Computed values

PdNiGe2 (Pmn21), +1.5% biaxial strain in the (001) plane, other dimensions held / PET-OMat-S (machine-learned potential) / strain-induced change in total energy: 5.709 meV atom⁻¹ / mean in-plane stress σ∥ (positive = tensile): 3.846 GPa
ScYN2 (P-6m2, no. 187), P = 5 GPa / MACE-MPA-0 (machine-learned potential) / cell volume per atom: 15 Å³/atom